Calculated properties

DFT-PBEsol run on Co₄Al₃Si (P4/mmm, #123) finished: mean density of states in a window of roughly ±0.2 eV centred on E_F = 0.506 states/eV per atom, spin polarisation of the electronic states near the Fermi level = 21.63 %, modulus of rigidity (Hill average) = 107.8 GPa, Young's modulus (Voigt–Reuss–Hill average) = 274.2 GPa, C11 = 309.6 GPa, C12 = 147.4 GPa
DFT-PBEsol run on Nb₃Mo₃IrAl (R3, #146) finished: volume per atom = 15.9 Å³/atom